With scalar-relativistic r²SCAN, we obtain for a single gas-phase pair of neutral Ba and W atoms (lowest electronic state found, spin-unrestricted) a ⟨S²⟩(R = 0.9 Å) of 0.00, a ⟨S²⟩(R = 1 Å) of 0.00, a ⟨S²⟩(R = 1.1 Å) of 0.00, a ⟨S²⟩(R = 1.2 Å) of 2.01, a ⟨S²⟩(R = 1.3 Å) of 2.01 and a ⟨S²⟩(R = 1.4 Å) of 2.01.
With RPBE//r²SCAN+rVV10, we obtain for the reaction RuCp2 → C10H9Ru* + H* (by C-H scission; RuCp2 = bis(cyclopentadienyl)ruthenium) on bare (111) face of platinum (1.07 nm² cell) (remark: not checked against measurements; its electronic state is in doubt) a final-state energy with products adsorbed, relative to reactants at infinite separation of 1.15 eV.
Calculations on an O atom (bonded to 1 In, 1 Ga and 2 Zn; 3.05 Å from the defect) at interstitial H (charge -1; as H on metal; nearest metals Zn at 1.6 Å, In at 1.9 Å, Zn at 2.6 Å, Ga at 3.0 Å and In at 3.3 Å) in amorphous InGaZnO₄ (a-InGaZnO₄) with r2SCAN (remark: not checked against measurements; a learned potential made the glass; usually not the lowest form at this charge; without the cell's charged background, about 0.2 eV higher per unit of positive charge; with the core hole its sign may differ) yield an initial-state O 1s core-level shift (CLS) from the mean O binding energy in the defect-free film of 0.27 eV and an initial-state ΔBE(O 1s) vs. the same atom without the defect of 0.01 eV.
Calculations on Si occupying Al sites at the coincidence-lattice interface of Al₃Sc(111) against Ti-terminated TiN(111) (substituting for Al 3.6 Å from the interface plane, one solute atom per 0.87 nm², matched at 1:4 surface cells, rotated by 0°, TiN strained by -3.4% and -3.4%) with r2SCAN (remark: not checked against measurements; an idealized interface, with no sites tried inside the TiN) yield an energy of the segregated solute minus that of the solute on a substitutional site in bulk Al₃Sc of -0.09 eV.
Calculations on the reaction Si-O + HF → Si-F + H-O of one molecule with one Si-O bond in amorphous SiOCN containing 11 atomic percent hydrogen (modeled as Si₄₀O₄₀N₁₈C₁₀H₁₄) (at one 1.62 Å bond picked as typical, with the attacked Si bonded to 3 O and 1 N, and the leaving O to 2 Si at an angle of 120° to the bond) with PBE0-D3(BJ) on r²SCAN+rVV10 geometries (remark: the glass is a bond-switching model; the attacked bond doesn't fully break) yield a computed Γ-point band gap of the product supercell of 6.67 eV.
With r²SCAN + Kubo-Greenwood on PBEsol geometries, we obtain for amorphous W5Si3 (melt-quenched, atoms at rest) (remark: this method missed its lab check on glasses; a learned potential made the glass) an electrical resistivity in the T → 0 limit of 172 micro-ohm cm.
With HSE06-D3(BJ)//r²SCAN+rVV10, we obtain for (cyclopentadienyl)tris(dimethylamido)hafnium adsorbed on amorphous SiO2 with 4.1 Si-CH3 per nm² (1.45 nm² cell) (remark: not checked against measurements; one patch of a glass that a learned potential made; the slab may have a lower form) a molecular E_ads, negative for exothermic adsorption of -0.90 eV.
With HSE06, we obtain for an O atom (bonded to 3 Hf at 2.06 to 2.15 Å; 0.7 Å into the amorphous HfO2 from the interface) in a stack of amorphous Al₂O₃ capped with amorphous HfO₂ (remark: one small model of the interface) an O IAO charge (ground state) of -0.76 e.
With HSE06, we obtain for the •Si≡Si3 defect near the Si₂N₂O/Si(001) interface (1.0 Å into the Si from interface 2, total charge +1, reaction: Si-H + H on an anion → bare Si + H2) (remark: one path at one site in one model; the H2 is bound to the site; this method missed its lab check) an E_rel of the initial state (ref. neutral DB alone, H₂(g) and one hole at the Si VB edge) of -0.45 eV, a saddle-point energy measured from the separated neutral dangling bond, H₂ in vacuum and a hole at the valence band maximum of silicon of 0.35 eV and a FS energy vs. bare neutral DB, H₂(g) and a hole at the Si VB edge of 0.17 eV.
With HSE06 ΔSCF on r²SCAN+rVV10 geometries, we obtain for a surface Ti atom (bonded to 5 O, and to Cl of the adsorbate; 0.7 Å below the adsorbate-free surface's top heavy atom; one of 2 alike) beside reacted MoOCl4 (split into Cl3MoO (on O and Ti) and Cl (on Ti)) on clean anatase TiO₂(101) (coverage 0.86 per nm²) (remark: its lab check passed, but had no case like this; other products may be lower; less sure for a transition metal in a compound) a titanium 2p3/2 core-electron binding energy shift (ΔCEBE) from the same level in the substrate of -0.22 eV.
With r²SCAN+rVV10//rev-vdW-DF2, we obtain for the reaction Mo(CH2CHCH)* → Mo* + CH2CHCH* on Mo(110) (remark: the same calculation in rev-vdW-DF2 missed its lab check) a reaction barrier measured from the adsorbed reactant of 0.38 eV.
With ωB97M-V/C-PCM//B3LYP-D4 with no outer waters, we obtain for the aqueous-phase complexation reaction Hf(OH)₄(H₂O)₂ + C₁₀H₁₆N₂O₈ ⇌ Hf(C₁₀H₁₂N₂O₈)(H₂O)₂ + 4 H₂O (ligand, in any protonation state: ethylenediaminetetraacetate) (remark: not checked against measurements, and ωB97M-V/SMD's mean absolute error on binding constants is 8.1 log units) a log_10 K (25 °C) of 40.2.
With r2SCAN, we obtain for the N-O interstitial pair in cubic Al in #225 (108-site supercell, 2.44 Å apart, sharing 2 host neighbours, N beside 4 Al, O beside 4 Al) (remark: not checked against measurements; the interaction reaches far, so further shells and periodic images may matter) a binding energy (positive for attraction) of -0.095 eV.
Calculations on SiCl₄ on 4H-polytype SiC(0001̄) whose top C atoms each carry one H (coverage 1.02 per nm², intact) with RPBE-D3//r²SCAN+rVV10 (remark: not checked against measurements) yield an energy of adsorption, negative when adsorption is favorable of -0.40 eV.
Calculations on Co on Si's site in diamond cubic Si in Fd-3m (in its lowest form at each charge) with HSE06 yield a relaxation volume (charge state -1, electron reservoir at the VBM) of -1.9 Å³, an Ω_rel for q = -1 with E_F at the conduction-band minimum of 0.9 Å³, a biaxial strain coefficient of the defect formation energy ((001) plane, tensile positive), lowest value over all orientations, charge state -1, Fermi energy at the valence-band edge of -72 meV/%, a largest (most positive) strain derivative of the formation energy among defect orientations, (001) biaxial tension, charge state -1, Fermi level at the valence band maximum of 58 meV/%, a dE_f/dε for uniaxial stress ∥ [110] (ε > 0 in tension, q = -1, E_F = E_VBM, min. over orientations) of -33 meV/% and an upper limit over orientations of the formation energy vs. tensile strain slope, uniaxial stress along [110], charge -1, Fermi energy at the valence band edge of 27 meV/%.
With optB88-vdW//rev-vdW-DF2, we obtain for CH3N(CH3)CH2CHN(CH2)CH3 adsorbed on Si-terminated NiSi2(111) (remark: the same calculation in rev-vdW-DF2 missed its lab check) a ΔE_form with CH₄, NH₃ and H₂ gases as the energy reference of 5.08 eV.